Computed values

MoRu11 (R32) | PET-MAD-S 1.6 (machine-learned potential) | ΔEf 0.0 eV atom⁻¹
ordered Cd₀.₂₅Hg₀.₅Zn₀.₂₅S (Amm2, No. 38), +4.5% (100) biaxial strain | PET-OMAD-S+D3(BJ) (machine-learned potential) | total energy per atom referenced to zero strain 28.34 meV atom⁻¹ | mean in-plane stress (negative in compression) 4.458 GPa
CdZnS2 (P3m1), -4.5% biaxial strain in the (0001) plane | DFT-LDA | volume 20 Å³ per atom
MoCr₃O₈ (molybdenum chromium oxide) (P2/m, No. 10) | GGA-PBEsol | DOS within ~0.4 eV of EF 0.356 states/eV per atom | DOS spin polarization near EF 56.22 % | maximum site-projected spin moment 2.303 Bohr magnetons